Compound & Symmetry & Functional & Result \\
\hline
Ni3RuSi4 & Pm, no. 6 & r²SCAN & density ρ 6.56 g cm⁻³; ΔE vs. competing phases 7 meV/atom; cohesive energy of the solid 5.39 eV atom⁻¹; Fermi-level density of states 0.20 per eV per atom \\
In8CrSi7O28 & Cm, no. 8 & B3LYP & density ρ 4.93 g cm⁻³; ΔE vs. competing phases 8 meV/atom \\